Simulation summary

Task: estimate the HSE result for Na3CuO2 [Ibam].
Answer: calculated E_g^dir 2.70 eV

Task: estimate the r²SCAN result for C4 Hf1 Nb2 Sc1 [R3̄m].
Answer: ΔH_f -0.83 eV/atom

Task: estimate the OFR2 result for chromium (Cr) [Pm3̄n].
Answer: volumetric mass density 7.60 g/cm3 and electronic density of states at the Fermi level N(E_F) 0.48 per eV per atom
When it is measured, the density is 7.152 g/cm³ (Cr3Si type).

Task: estimate the r²SCAN result for Caᵢ in α-alumina.
Answer: intercalation voltage for one added Ca atom -5.27 V, ΔV_rel(Ca_i) 30.2 Å^3 and change in total magnetization of the cell upon insertion of one Ca atom 0.00 μ_B

Task: estimate the r2SCAN+rVV10 result for Ge2 Se3 [P2₁/c].
Answer: modulus of rigidity (G) 11 GPa and tensile modulus 27 GPa
In experiments on Ge2 Se3 (amorphous), the shear modulus is 8.86 GPa (glass, listed for glass transition range).

Q: What does r2SCAN+rVV10 give for K3SbSe4 [I-43m]?
A: The volumetric mass density is 3.70 g/cm3, the decomposition energy (negative if stable) is -29 meV/atom and the cohesive energy (E_coh) is 3.07 eV/atom.

Task: estimate the r²SCAN result for Mn3Pd [P-4m2].
Answer: specific surface energy of the easiest face in its most favourable termination 1.63 J m-2 and electron work function for the energetically most favorable surface orientation and termination 3.93 eV

Q: What does r²SCAN give for Ba1 Ca7 O38 Ta12 [R3]?
A: The volumetric mass density is 6.52 g/cm3, the decomposition energy (negative if stable) is 114 meV/atom and the cohesive energy (E_coh) is 6.98 eV/atom.

Q: What does HSEsol give for Ga1 La3 Se6 [Cmc2₁]?
A: The total magnetic moment per atom is 0.00 Bohr magnetons per atom.

Task: estimate the DD-r2SCANH with spin-orbit coupling result for Cd1 Te3 Zn2 [Cc].
Answer: energy by which the lowest direct gap exceeds the band gap with the DD-r2SCANH functional 0.00 eV

Q: What does r²SCAN give for a (213)-oriented surface of As16 Be8 Sn7 Ti1 [I4̄] (remark: may be polar)?
A: The surface energy is 0.96 J m-2.

Q: What does r²SCAN give for Ga2 O6 Sr3 [R3]?
A: The volumetric mass density is 4.62 g/cm3, the decomposition energy (negative if stable) is 33 meV/atom and the cohesive energy (E_coh) is 5.19 eV/atom.

Task: estimate the r²SCAN result for a neutral O vacancy in Co5O8 [C2/m] (O-rich).
Answer: defect formation enthalpy ΔH_f 2.44 eV

Q: What does r²SCAN give for cubic titanium trialuminide?
A: The ΔH_f is -0.41 eV/atom.
As measured, TiAl3 (I4/mmm) has a formation enthalpy of -142.26 kJ/mol (298 K).

Task: estimate the r2SCAN+rVV10 result for Cr2 O8 Pb1 Tl2 [R3̄m].
Answer: V/N 15.5 Å³ per atom

Task: estimate the DD-r2SCANH with spin-orbit coupling result for Ga1 P1 S1 Zn1 [R3m].
Answer: energy by which the lowest direct gap exceeds the band gap with the DD-r2SCANH functional 0.13 eV